Simulation summary

PBEsol run on Cs3LiF4 [Pm-3m] (remark: doubtful: the cell and its end members may not have kept one structure) finished: mixing energy relative to LiF and CsF in the Fm3̄m structure = 268.8 meV per atom